Simulation summary

formula & space group & functional & remark & result \\
\hline
TiCuNiGa & F-43m & GGA-PBEsol & - & elastic constant C44 104.6 GPa; Poisson's ratio (Hill) 0.355 \\
Mg3Zn3Se5Te & P3m1 & SevenNet-0 (machine-learned potential) & - & elastic constant C44 14.98 GPa; Poisson's ratio (Hill) 0.337; polycrystalline longitudinal sound velocity 4.110 km/s; transverse sound velocity vt of the polycrystalline aggregate 2.039 km/s; θD^el 229.0 K \\
W2CrMo & P4/mmm & MACE-MPA-0 (machine-learned potential) & - & elastic constant C44 118.8 GPa; Poisson's ratio (Hill) 0.326; polycrystalline longitudinal sound velocity 6.122 km/s; transverse sound velocity vt of the polycrystalline aggregate 3.111 km/s; θD^el 421.6 K \\
Lu2CN2O2 & P63/mmc & GGA-PBEsol & doubtful: the cell is unstable against strain in DFT & elastic constant C44 11.24 GPa; Poisson's ratio (Hill) 0.398 \\